{"compound": "3C-SiC", "space_group": "F-43m", "system": "W at the Si position, spin magnetic moments of 1 and 2 μB in charge states +1 and 0, respectively", "method": "DD-r2SCAN", "(+1/0) thermodynamic transition level above the valence band edge [eV]": 1.82, "(+1/0) thermodynamic transition level below the conduction band edge [eV]": 0.78, "observed": "SiC (4H, P63mc): defect level below the conduction band 1.45 eV (for W, deep donor (+/0), approximate optical photoionization threshold, photo-induced absorption threshold)"}
{"compound": "Cu", "space_group": "Fm-3m", "system": "cleavage fracture on a (100) plane decorated with Rh_Cu substitutional defects, 1 Rh per 4 primitive in-plane unit cells (planar density 3.92 × 10¹⁴ cm⁻²), electrically neutral cell, fracture plane between layers initially 1.79 Å apart", "method": "PBEsol on rescaled r2SCAN geometries", "remark": "not checked against measurements", "change in work of separation per Rh solute atom vs. the undoped crystal, without surface relaxation [eV]": 0.44, "peak cohesive stress in unrelaxed cleavage, approximated by the stress at r2SCAN's peak-stress opening [GPa]": 27.1, "peak traction change Δσ_max/σ_max,0 relative to the pure crystal (estimated at the r²SCAN peak opening) [%]": 8.8}
{"compound": "wurtzite AlN", "system": "Y at the Al position paired with Ge at the Al position, charge 0, spin 1/2, about C1 symmetry, nucleus: Al with 4 N at 1.87 to 1.89 Å, 3.17 Å from the atom with the most spin", "method": "PBEsol on HSE06 geometries", "remark": "this charge is never the stable one; the isotropic part lacks core polarization", "a_iso(²⁷Al) [MHz]": 32.0, "²⁷Al dipolar hyperfine coupling b (A∥ = a_iso + 2b) [MHz]": 2.07}
{"compound": "gas-phase reaction AlMeCl2(OH2) → AlMeCl2 + H2O", "method": "a collision-limit estimate on ωB97M-V//PBE0-D3(BJ)", "remark": "not checked against measurements", "upper bound on log10(k∞/s⁻¹) at 200 °C": 6.8, "upper bound on log10(k∞/s⁻¹) at 300 °C": 8.6, "upper bound on log10(k∞/s⁻¹) at 400 °C": 9.9}
{"compound": "Al", "space_group": "Fm-3m", "system": "random distribution of Co on the Al sublattice, 12.0 defects per 100 lattice sites, initialized ferromagnetically, no phonons, orientationally averaged", "method": "LDA + Kubo-Greenwood on PBEsol geometries", "residual resistivity ρ_↑ of the spin channel parallel to the initial magnetic moments [micro-ohm cm]": 82, "ρ0↓ (↓ = spin antiparallel to the starting moments) [micro-ohm cm]": 82}
{"compound": "perovskite-phase BaTiO3 with 1 gallium substituted for titanium and 1 hydrogen interstitial for every 8 formula units", "system": "lowest-energy configuration found, zero stress, space group P1, pseudocubic axes with a ≤ b ≤ c", "method": "LDA", "remark": "not checked against measurements", "unit-cell dimension a [Å]": 3.926, "cell length b [Å]": 3.961, "lattice constant c [Å]": 3.982, "volume per f.u. [Å^3]": 61.92, "average M–X–M angle between connected octahedra [°]": 174.7, "largest cell-angle deviation Δθ_max from 90° [°]": 0.5}
{"compound": "AlH2(Me-amd) adsorbed on Al/Ni-terminated NiAl(110)", "system": "Me-amd: N,N'-dimethylacetamidinate", "method": "detailed balance with unit sticking on rev-vdW-DF2", "remark": "this method missed its lab check on binding energies", "log10 of the desorption rate constant in s⁻¹ at 300 °C": -1.2, "log10 of the desorption rate constant in s⁻¹ at 400 °C": 1.5}
{"compound": "clean Ru(0001)", "system": "C atom (bonded to H and 2 C, and to Ru of the surface; one of 4 alike) of intact adsorbed HfCp2Cl2, surface coverage 0.99 nm⁻²", "method": "r2SCAN ΔSCF on r2SCAN+rVV10 geometries", "remark": "its lab check passed, but had no case like this; partly dissociated, with a bond stretched by over 18%", "C 1s binding energy (referenced to the Fermi level, calibrated to one measured line) [eV]": 284.18}